* GeSn₆C [R3m, No. 160], at 4 GPa: DFT-r2SCAN volume change -7.217 %
* In₄BiS₃ [I4/mmm, No. 139], at 6 GPa: DFT-r2SCAN volume change -8.059 %
* PbCd₃S₃Se [R3m, No. 160], at 4 GPa: DFT-HSE06 volume change -6.770 %
* Sc₆S₂Se₂Te₅ [C2/m, No. 12], at 1.5 GPa: HSE06+D3 volume change -5.209 %
* Ni₁₂AlP₃ [P4/mmm, No. 123], at 3 GPa: DFT-r2SCAN volume change -1.310 %
* Cd₂WNbN₄ [P6̄m2, No. 187], at 7.5 GPa: DFT-r2SCAN volume change -3.030 %
* TiCo₄Al₃ [I4/mmm, No. 139], at 6 GPa: DFT-r2SCAN volume change -2.959 %
* Ru₂Co₃Si₁₀ [R3̄m, No. 166], at 5 GPa: DFT-r2SCAN volume change -2.427 %
* hcp Cd, at 1.5 GPa: DFT-r2SCAN (remark: doubtful: the k-mesh, or the interpolation on it, may be too coarse) volume change -4.206 %
* Ag2S3 [R-3m], at 7.5 GPa: r2SCAN+D3(BJ) volume change -6.468 %
* Ga₇N₂As₃Sb₂ [R3m, No. 160], at 1 GPa: DFT-r2SCAN volume change -1.328 %
* PbGeAs₂ [I4̄2d, No. 122], at 3 GPa: DFT-r2SCAN volume change -7.027 %
* Hf₃Mo₂Se₉Te [P3m1, No. 156], at 1 GPa: r2SCAN+rVV10 volume change -2.674 %
* NiAg₂Mn₂O₆ [R3, No. 146], at 4 GPa: DFT-HSE06 volume change -2.965 %
* Ni₂Au₃CuSn₆ [P3̄1c, No. 163], at 4 GPa: DFT-r2SCAN volume change -3.461 %
* TiC [P63/mmc], at 2 GPa: DFT-r2SCAN volume change -0.823 %
* TaCrW₂C₃ [R3m, No. 160], at 6 GPa: DFT-r2SCAN volume change -1.774 %
* SO3 [P-421c], at 1 GPa: r2SCAN+D3(BJ) volume change -4.613 %
* Sr₃PbSn₂O₉ [P3̄m1, No. 164], at 16 GPa: DFT-HSE06 volume change -8.114 %
* Ti₃O [R32, No. 155], at 2 GPa: DFT-r2SCAN volume change -1.177 %
* Li₂TiF₆ [P4₂/mnm, No. 136], at 9 GPa: DFT-PBEsol volume change -11.31 %
* Ge7Si6C [R3m], at 8 GPa: DFT-r2SCAN volume change -7.430 %
* C₆H₁₃ClN₂ [Cmc2₁, No. 36], at 2 GPa: r2SCAN+D3(BJ) volume change -10.32 %
* RbKCu2C4 [P-4m2], at 4 GPa: DFT-HSE06 volume change -17.85 %